crystal	symmetry	theory	remark	result
ZrTa2Rh9	P-3m1	r2SCAN+SOC	-	density of electronic states g(E) within roughly 0.4 eV on either side of the Fermi level 0.634 states/eV per atom
La6Al2CO	Fm-3m	DFT-PBEsol	-	density of electronic states g(E) within roughly 0.4 eV on either side of the Fermi level 0.614 states/eV per atom; Voigt–Reuss–Hill shear modulus 41.29 GPa; Young's modulus (Voigt–Reuss–Hill average) 102.8 GPa; highest Γ-point phonon frequency of the simulation cell 398.3 1/cm; ν (Hill average) 0.245; polycrystalline P-wave velocity 4.559 km/s
monoclinic Cd2 Co1 O3	Cc, monoclinic	DFT (r2SCAN)	not the ground state	density of electronic states g(E) within roughly 0.4 eV on either side of the Fermi level 0.373 states/eV per atom; spin polarization ratio near the Fermi energy -91.48 %; maximum spin magnetic moment on a single atom 2.550 μB
orthorhombic C1 Ge1 Sn1	F222, orthorhombic	DFT (LDA)	-	density of electronic states g(E) within roughly 0.4 eV on either side of the Fermi level 0.367 states/eV per atom; highest Γ-point phonon frequency of the simulation cell 666.4 1/cm